With transition-state theory on HSE06-D3(BJ)//r²SCAN+rVV10, we obtain for the reaction [C3H7O]* + Hf(NMe2)4 → NMe2* + [C3H7O]Hf(NMe2)3 (Hf(NMe2)4 = tetrakis(dimethylamido)hafnium) at a full inhibitor layer of isopropanol (bound by iPrOH + OH* → C3H7O* + H2O; 5.0 per nm²) on a-HfO2 (6.7 OH/nm²) (A = 1.19 nm², P = 10 Pa) (remark: not checked against measurements; from a constrained structure, not a true saddle; one patch of a glass that a learned potential made; the top may be a constrained point on the way into the layer; with estimated vibrations) an Arrhenius activation energy of the surface reaction starting from the adsorbed state at 250 °C of 2.84 eV, a log10[k(250 °C)/s⁻¹] for the adsorbed precursor state reacting of -19.9, a base-10 logarithm of the reverse rate coefficient in s⁻¹ at 250 °C of -7.2 and a log10 of the probability of reaction per gas-surface collision at 250 °C of -32.6.

Calculations on the reaction O-H* + Hf(NMe2)4 → O-Hf(NMe2)3* + HNMe2 (Hf(NMe2)4 = tetrakis(dimethylamido)hafnium) at a full inhibitor layer of 3-hexyne (bound by hexyne + H* → C6H11*; 3.1 per nm²), less one molecule per cell, on TiN(111) capped by 1 ML O in the next-layer N positions, with one in three O bearing H (A = 1.62 nm², P = 10 Pa) with transition-state theory on optB88-vdW//r²SCAN+rVV10 (remark: not checked against measurements; from a constrained structure, not a true saddle; with estimated vibrations) yield an Arrhenius activation energy of the surface reaction starting from the adsorbed state at 250 °C of 1.55 eV, a log10[k(250 °C)/s⁻¹] for the adsorbed precursor state reacting of -5.0 and a log10 of the probability of reaction per gas-surface collision at 250 °C of -17.2.

Calculations on the reaction [C8H18O3P]* + Ru(tmm)(CO)3 → [C8H18O3P]Ru(tmm)(CO)2* + CO (Ru(tmm)(CO)3 = tricarbonyl(trimethylenemethane)ruthenium) at a full inhibitor layer of octylphosphonic acid (bound by OctPO3H2 + OH* → PC8H18O3* + H2O; 4.1 per nm²) on a-SiO2 (4.1 OH/nm²) (A = 1.45 nm², P = 10 Pa) with transition-state theory on HSE06-D3(BJ)//r²SCAN+rVV10 (remark: not checked against measurements; from a constrained structure, not a true saddle; one patch of a glass that a learned potential made; the slab has a lower form; with estimated vibrations) yield an Arrhenius activation energy of the surface reaction starting from the adsorbed state at 250 °C of 4.63 eV, a log10[k(250 °C)/s⁻¹] for the adsorbed precursor state reacting of -32.6 and a log10 of the probability of reaction per gas-surface collision at 250 °C of -46.0.

With transition-state theory on r²SCAN+rVV10, we obtain for the reaction Hf(NMe2)4 → C8H23HfN4* + H* (by C-H scission, on the surface's metal atoms; Hf(NMe2)4 = tetrakis(dimethylamido)hafnium) at a full inhibitor layer of aniline (bound by aniline → C6H6N* + ½ H2; 3.5 per nm²), less one molecule per cell, on W(110) surface covered by half a monolayer of oxygen on triply coordinated sites in a (2×1) pattern (A = 1.70 nm², P = 10 Pa) (remark: not checked against measurements; with estimated vibrations) an Arrhenius activation energy of the surface reaction starting from the adsorbed state at 250 °C of 0.43 eV, a log10 of the prefactor of the reaction from the adsorbed state in s⁻¹ at 250 °C of 8.1, a log10[k(250 °C)/s⁻¹] for the adsorbed precursor state reacting of 4.0 and a log10 of the probability of reaction per gas-surface collision at 250 °C of -5.3.

With transition-state theory on r²SCAN+rVV10, we obtain for the reaction Hf(NMe2)4 → C8H23HfN4* + H* (by C-H scission; Hf(NMe2)4 = tetrakis(dimethylamido)hafnium) at a full inhibitor layer of diethyl disulfide (bound by Et2S2 → 2 C2H5S*; 2.5 per nm²) on bare (0001) face of ruthenium (A = 1.57 nm², P = 10 Pa) (remark: not checked against measurements; the inhibitors move aside, over an unknown barrier; with estimated vibrations) an Arrhenius activation energy of the surface reaction starting from the adsorbed state at 250 °C of 1.00 eV, a log10 of the prefactor of the reaction from the adsorbed state in s⁻¹ at 250 °C of 8.6, a log10[k(250 °C)/s⁻¹] for the adsorbed precursor state reacting of -1.1, a base-10 logarithm of the reverse rate coefficient in s⁻¹ at 250 °C of 10.2 and a log10 of the probability of reaction per gas-surface collision at 250 °C of -14.6.

With transition-state theory on optB88-vdW//r²SCAN+rVV10, we obtain for the reaction RuO4 → RuO3* + O* at a full inhibitor layer of isopropanol (bound by iPrOH → C3H7O* + ½ H2; 3.4 per nm²), less one molecule per cell, on bare Cu(111) (1.48 nm² cell, gas at 10 Pa) (remark: not checked against measurements; with estimated vibrations) an Arrhenius activation energy of the surface reaction starting from the adsorbed state at 250 °C of 0.69 eV, a log10[k(250 °C)/s⁻¹] for the adsorbed precursor state reacting of 6.5, a base-10 logarithm of the reverse rate coefficient in s⁻¹ at 250 °C of 9.3 and a log10 of the gross forward rate per site in s⁻¹ at 250 °C, not corrected for the reverse reaction of 4.3.